formula  symmetry  system  measured  functional  remark  result
orthorhombic LiAg3Bi4Zr2O8Se4  C222  -  -  DFT (r2SCAN)  doubtful  hole mass (harmonic mean over directions) 0.550 m_e
monoclinic strontium copper bismuth sulfide SrCuBiS3  P2_1/m  -  -  HLE16  doubtful  hole mass (harmonic mean over directions) 1.845 m_e
wurtzite indium monoarsenide  P6_3mc  -  InAs (zincblende, F-43m): hole mass = 0.41 m_e (300 K)  HISS  -  hole mass (harmonic mean over directions) 0.123 m_e
orthorhombic strontium calcium magnesium chloride Sr2CaMgCl8  Immm  -  -  DFT (LDA)  -  hole mass (harmonic mean over directions) 2.248 m_e; highest zone-centre vibration of the computed cell 294.7 cm⁻¹
trigonal rubidium cadmium indium iodide RbCdInI6  P312  -  -  hybrid DFT (HSE06)  -  hole mass (harmonic mean over directions) 1.173 m_e
orthorhombic Sc2S2BrI  Pmm2  two-dimensional (2D) nanosheet, layer number N = 1  -  DFT (LDA)  -  hole mass (harmonic mean over directions) 0.336 m_e
monoclinic francium cesium gold selenide FrCsAu6Se4  C2/m  -  -  DFT (r2SCAN)  -  hole mass (harmonic mean over directions) 0.633 m_e; shear modulus (Hill average) 5.20 GPa; Young's modulus (Hill average) 13.74 GPa; energy of mixing from FrAu3Se2 and CsAu3Se2 in the P-3m1 structure 0.178 meV/atom; Poisson's ratio (Hill average) 0.321; longitudinal speed of sound in a polycrystal 1.565 km/s
VSeSH  Pm  -  -  r2SCAN+D3(BJ)  -  hole mass (harmonic mean over directions) 1.864 m_e; median energy of the optical transitions 3.598 eV; energy of mixing from VSe2H and VS2H in the R3m structure -0.747 meV/atom